Calculated properties

Formula, Space group, Case, Functional, Mean distance to the nearest neighbour [Å], Distance between the film's outermost nuclei [Å], Shortest distance between two atoms [Å]
AlB₂N₃ (112̄0), P3m1, 6.9 Å film, PBEsol, 1.562, 6.016, 1.441